DFT results

formula, case, method, remark, thermodynamic transition level ε(0/-1) relative to the Si valence band maximum [eV]
Si dangling bond (backed by three Si) near the interface of SiO2 on Si(001) under 1.5% biaxial tension, at a depth of 0.9 Å in the Si from interface 2, TASK, one site in one model; the same calculation in HSE06 failed its lab check, 0.70